Calculated properties

compound & symmetry & case & method & remark & result \\
\hline
SiHCl$_{2}$* on TaSi$_{2}$(10$\bar{1}$2) (Si-terminated) with 7.9 Br per nm² pre-adsorbed & - & slab area 1.53 × 10⁻¹⁴ cm² per cell & rev-vdW-DF2 & this method missed its lab check on clean surfaces; the surface itself rearranges; the layer rearranges into a higher form than its reference, and a lower one may exist; an adsorbed state may be short-lived; the layer has a lower arrangement that the search missed; may include a further rebuilding of the surface & shift in adsorption energy vs. the clean surface (positive if weaker) 1.31 eV \\
a-InGaZnO$_{4}$ (6.9 OH/nm²) & - & loss peak (mostly the symmetric C-H stretch of CH2 bonded to C and N) in the infrared difference spectrum (after less before, reacting groups only, field normal to the surface, 20 cm-1 line width) of the step O-SiH2(NEt2)* + H2O → O-SiH2(OH)* + HNEt2 (earlier: SiH2(NEt2)2 binds at O-H and loses NEt2 as HNEt2), computational cell 1.2 nm² in area & r²SCAN+rVV10 & not checked against measurements; one small patch, and a learned potential made the glass; the product may have lower forms & decrease in IR intensity per cell (single-line equivalent, matched by peak height) 27 km/mol \\
wurtzite AlN with Be on 16.7% of the cation sites and Si on 16.7% of the cation sites & - & stress-free, one quasi-random Al32Be8Si8N48 cell, uniform polarization reversal through the layered hexagonal structure & r²SCAN+rVV10 & this method missed its lab check; real films switch at far lower fields & intrinsic coercive field from the maximum slope of the switching path, forward 35.5 MV/cm; backward-switching intrinsic E$_{c}$, from the steepest gradient of the energy–polarization path 35.8 MV/cm \\
clean (0001) surface of ruthenium & - & band of the rock of CH3 bonded to three Ru (2 modes per cell) at the reacting site after the step NMe2* → NMe* + CH3* (earlier: NMe2 is adsorbed alone), computational cell 1.0 nm² in area & r²SCAN+rVV10 & such values missed their lab check in r2SCAN+rVV10; the product may have lower forms & minimum harmonic wavenumber among the band's modes 453 cm⁻¹; highest harmonic frequency in the band 478 cm⁻¹ \\
SiH$_{3}$Cl* → SiH$_{2}$Cl* + H* on the Si-terminated CoSi$_{2}$(111) surface with 1.8 PF$_{3}$/nm² preadsorbed & - & slab area 1.12 × 10⁻¹⁴ cm² per cell & harmonic transition-state theory on r²SCAN+rVV10//rev-vdW-DF2 & the same calculation in rev-vdW-DF2 missed its lab check on clean surfaces' barriers; any barrier to entering the layer is left out; the saddle is mainly another motion than the bond's breaking; DFT didn't follow the whole path & log10 of the reactive sticking coefficient at 300 °C, neglecting site blocking by the layer -3.1 \\
MgZn$_{7}$Se$_{8}$ & F$\bar{4}$3m & substitutional rhodium on the magnesium site, ordered alloy & r2SCAN meta-GGA & - & net atomic charge of Rh from Bader analysis, defect charge state +2 0.39 e; net atomic charge of Rh from Bader analysis, defect charge state +1 0.40 e; net atomic charge of Rh from Bader analysis, defect charge state 0 0.43 e; net atomic charge of Rh from Bader analysis, defect charge state -1 0.22 e \\
amorphous multicomponent oxide with In, Ga and Zn cations in a mole ratio of 3:2:1 & - & In atom (bonded to 6 O; 3.71 Å from the defect) at an O vacancy holding one H (charge -1; as H on metal; the missing O was bonded to 2 In and 2 Ga; nearest metals Ga at 1.6 Å, Ga at 1.7 Å, In at 2.5 Å, In at 2.9 Å and In at 3.5 Å) & HSE06 on r²SCAN geometries & such values missed their lab check, which had only other elements; a learned potential made the glass; metals trap two of the electrons, and in HSE06 such forms are almost never as stable as charge +1; includes a lasting rearrangement of the glass; the sign means little, as η is near 1 & indium-115 quadrupolar coupling C_Q -292 MHz \\
Rh(EtCp)(chd) adsorbed on Rh(211) precovered with 11.2 H per nm² & - & 1.78 nm² cell, chd: 1,3-cyclohexadiene & rev-vdW-DF2 & this method missed its lab check on clean surfaces; an adsorbate's ring lies on the surface, and has nearly left its metal; it binds differently on the clean surface & shift in adsorption energy vs. the clean surface (positive if weaker) 0.76 eV \\
the aqueous cleavage of the Sc-N bond of Sc(OH)2(H2O)-NHSc(OH)2(H2O) (a cluster model of ScN) by acid hydrolysis with H3O⁺ & - & 3 further explicit waters, etchant at 1 mol/L, hydrolysis & LC-ωPBE-D3(BJ)/SMD//B3LYP-D4 & this method missed its lab check; the metal has fewer neighbors than in many solids, so may react far more easily than its film; the metal may hold too few waters; ωB97M-V's barriers on metals are below measured ones; forms with a further bridge, which can be much lower, were left out & maximum Gibbs energy rise from the reactants or any minimum to a later transition state at 25 °C 53.7 kJ mol⁻¹; log10 of the per-bond transition state theory rate in s⁻¹ at 25 °C in 1 M etchant 3.4 \\
zero-bias MIM junction of FE Hf$_{0.5}$Zr$_{0.5}$O$_{2}$(001) (Pca2_1) with Mo(110) on both sides & - & film of 8 cation layers, cation-ordered alloy, lattice-matched bcc Mo, sharp interfaces and one domain, cubic fluorite as the P = 0 reference, first metal plane of the top electrode made of Pt, P down, away from the top interface & RPBE on r²SCAN+rVV10 geometries & the same calculation in HSE06 missed its lab check; an electrode reconstructed & electron barrier height for polarization directed away from the interface 1.98 eV; electron Schottky barrier height with polarization pointing toward the interface 1.31 eV; hole SBH at the interface on the tail side of the polarization vector 2.13 eV; hole SBH at the interface on the head side of the polarization vector 2.81 eV \\
diamond-cubic Ge & - & defect pair of a substitutional gallium impurity and a substitutional silicon impurity, at the measured lattice, charge -1, atom: Ge with 1 Ga at 2.43 Å and 3 Ge at 2.44 to 2.45 Å, 2.4 Å from the defect & HSE06 ΔSCF on r²SCAN geometries & such values missed their lab check; one k-point can split like atoms by about 0.3 eV & change in germanium 2p binding energy from its perfect-crystal value -0.53 eV \\
α-quartz SiO$_{2}$(0001) surface at a geminal hydroxyl coverage of 9.7 nm⁻² & - & C atom (in C12H33HfN4; bonded to 2 H, N and C; C-N 1.45 Å, C-C 1.53 Å; one of 3 alike) of reacted Hf(NEtMe)4 (turned into C12H33HfN4 (with H from the slab, on O)), surface coverage 0.70 nm⁻² & r²SCAN ΔSCF on r²SCAN+rVV10 geometries & not checked against measurements; other products may be lower & C 1s CLS relative to C bonded to 2 H, one N and one C in an isolated Hf(NEtMe)4 molecule -0.17 eV \\
Mn-decorated bcc Mo Σ11(332)[1$\bar{1}$0] symmetric tilt GB & - & occupying Mo lattice sites, 1.07 solutes per nm² & PBEsol + Landauer transport & the same calculation in r2SCAN missed its lab check on pure metals' clean boundaries; what a magnetic solute adds depends strongly on the functional; the functionals differ on the solute's moment; may not be converged; its magnetic state is unsure & segregation-induced change in GB specific resistance -0.028 fΩ m²; RA product 0.858 fΩ m²; average reflection probability R 51.7 %; G/A (Landauer) 0.6025 ×10¹⁵ S/m² \\
amorphous InGaO_x (In/Ga = 1/5) & - & Ga atom (bonded to 5 O; 3.48 Å from the defect) at an O vacancy (charge 0; the missing O was bonded to 1 In and 2 Ga; nearest metals Ga at 1.6 Å, Ga at 2.1 Å, In at 2.2 Å, Ga at 3.0 Å and Ga at 3.3 Å) & r2SCAN meta-GGA & not checked against measurements; a learned potential made the glass; with the core hole its sign may differ & initial-state ΔBE(Ga 1s) vs. the Ga mean in the defect-free film 0.21 eV; initial-state Ga 1s core-level binding energy shift relative to the same atom in the defect-free structure 0.00 eV \\
hydroxylated MgO(111), with 13.1 bridging OH per nm² & - & band of the skeletal bend at N bonded to two C and Hf (mixed with the antisymmetric Hf-N stretch of N bonded to two C and Hf; rock of CH3 bonded to N; one mode per cell) at the reacting site after the step O-H* + Hf(NMe2)4 → O-Hf(NMe2)3* + HNMe2, computational cell 0.9 nm² in area & DFT (PBEsol) & not checked against measurements; the product may have lower forms; rough, from few k-points & IR intensity per cell summed over both in-plane directions 49 km/mol \\
third intermediate in the aqueous cleavage of the Si-O bond of Si(NH2)2(OH)-OSiH3 (a cluster model of silicon oxynitride) by HF2⁻ with NH4⁺ & - & 3 further explicit waters, etchant at 1 mol/L, its parts already together, associative path; at this point: adduct & ωB97M-V/SMD//B3LYP-D4 & - & Si-O Wiberg bond order (bond to the leaving group) 0.55; intrinsic atomic orbital (IAO) charge on the Si center 1.87 e; net atomic charge of the leaving O from IAO population analysis -1.02 e \\
cristobalite-like GeSe$_{2}$ & I$\bar{4}$2d & substitutional boron on the selenium site, atoms exchanged with reservoirs of the pure elements & HSE06 hybrid DFT & not checked against measurements & defect formation energy at mid-gap 2.75 eV; equilibrium charge state for a mid-gap Fermi level -1 e; formation energy (charge -1, Fermi level at VBM) 3.98 eV; formation energy (charge -2, Fermi level at VBM) 5.98 eV; formation energy (charge -3, Fermi level at VBM) 8.05 eV \\
bixbyite In$_{2}$O$_{3}$ & - & defect pair of substitutional magnesium on the indium site and substitutional zinc on the indium site, charge -1, spin 1/2, on the In site with 6 O at a mean 2.18 Å and the In site with 6 O at a mean 2.19 Å, about C1 symmetry, nucleus: In with 6 O at 2.13 to 2.25 Å, 4.8 Å from the atom with the most spin & DD-PBE0 on HSE06 geometries & this charge is never the stable one; the isotropic part lacks core polarization & ¹¹⁵In isotropic hyperfine constant -22.1 MHz; axial hyperfine parameter b for indium-115 (with A∥ = a + 2b) 1.29 MHz \\
reaction Ni(iPr-amd)2* → Ni(CH$_{3}$CH(CH$_{3}$)NC(CH$_{3}$)NC(CH$_{3}$)CH$_{3}$)(iPr-amd)* + H* on Al/Ni-terminated NiAl(110) precovered with 1.8 CH$_{3}$CH(CH$_{2}$)CH$_{3}$ per nm² & - & 1.64 nm² cell, iPr-amd: N,N'-diisopropylacetamidinate & harmonic transition-state theory on rev-vdW-DF2 & this method missed its lab check on clean surfaces' barriers; may be too fast, as any rise to the separated fragments isn't counted & log10 of the forward rate constant in s⁻¹ at 200 °C 3.1; log10 of the forward rate constant in s⁻¹ at 300 °C 5.0; log10 of the forward rate constant in s⁻¹ at 400 °C 6.4 \\
Co(tmeda)Cl2 adsorbed on Co/Si-terminated CoSi(100) precovered with 6.4 Cl per nm² & - & 1.56 nm² cell, tmeda: tetramethylethylenediamine & rev-vdW-DF2 & this method missed its lab check on clean surfaces; it binds differently on the clean surface & shift in adsorption energy vs. the clean surface (positive if weaker) 2.47 eV \\
clean (0001) surface of cobalt & - & surface Co atom (bonded to 9 Co, and to C and N of the adsorbate; 0.1 Å below the adsorbate-free surface's top heavy atom) beside intact adsorbed benzotriazole, surface coverage 1.19 nm⁻² & r²SCAN ΔSCF on r²SCAN+rVV10 geometries & its lab check passed, but had no case like this; about the mean of a spin-split line & cobalt 2p3/2 core-electron binding energy shift (ΔCEBE) from the same level in the substrate -0.20 eV; Co 2p3/2 CLS in the initial-state approximation, relative to the substrate peak -0.14 eV; final-state (screening) contribution to the Co 2p3/2 binding energy shift from the substrate line -0.06 eV \\
cubic Sc2O3 & Ia-3 & W migration by the interstitial mechanism, path: the lowest for long-range travel, charge +2 & r2SCAN meta-GGA & the supercell may bias an open shell's anisotropy; not checked against measurements & lowest principal value of the migration dipole tensor, P$_{saddle}$ − ⟨P$_{ground}$⟩ with the ground state averaged over its orientations (positive when it dilates the lattice) -13.4 eV; middle eigenvalue of ΔP = P$_{saddle}$ − ⟨P$_{ground}$ state⟩, with ⟨ ⟩ the average over orientations (positive for lattice expansion) -1.1 eV; max. principal value of the migration dipole tensor, transition state minus orientational average of the ground state (> 0 for expansion) 8.5 eV \\
Si(111):Cl with a single Cl on every topmost Si atom & - & surface Si atom (bonded to Cl and 2 Si, and to O of the adsorbate; 1.8 Å below the adsorbate-free surface's top heavy atom) beside reacted H2O2 (split into H2O (with no bond to the surface) and O (on Si)), surface coverage 0.87 nm⁻² & HSE06 ΔSCF on r²SCAN+rVV10 geometries & other products may be lower & Si 2p3/2 core ionization energy (relative to the vacuum level of the surface with no adsorbate, calibrated using one experimental peak) 106.59 eV; silicon 2p3/2 core-electron binding energy shift (ΔCEBE) from the same level in the substrate 1.37 eV \\
amorphous multicomponent oxide with In, Ga and Zn cations in a mole ratio of 1:4:1 & - & O atom (bonded to 1 In and 3 Ga; 3.22 Å from the defect) at interstitial H (charge -1; as a hydroxyl; nearest metals Ga at 2.5 Å, Ga at 2.5 Å, Ga at 2.7 Å, Ga at 2.9 Å and Zn at 2.9 Å) & r2SCAN meta-GGA & not checked against measurements; a learned potential made the glass; metals trap two of the electrons, and in HSE06 such forms are almost never as stable as charge +1; includes a lasting rearrangement of the glass; without the cell's charged background, about 0.2 eV higher per unit of positive charge; with the core hole its sign may differ & initial-state ΔBE(O 1s) vs. the O mean in the defect-free film -0.21 eV; initial-state O 1s core-level binding energy shift relative to the same atom in the defect-free structure -0.71 eV \\